1. cubic Ag1 Ta1 in Pm3̄m, cubic: SCAN mixing enthalpy (reference states: Ta and Ag, both in space group Im3̄m) 638.4 meV atom⁻¹